First-principles data

Compound; Theory; Freezeout temperature [K]
Si with doping density N_P = 3.5 × 10¹⁴ cm⁻³; effective-mass theory with HSE06 parameters and dopant level, in ionisation statistics; 52.8
gallium-doped silicon (8×10¹⁵ dopant atoms/cm³) subjected to +0.35% strain; effective-mass theory with HSE06 parameters and dopant level, in ionisation statistics; 110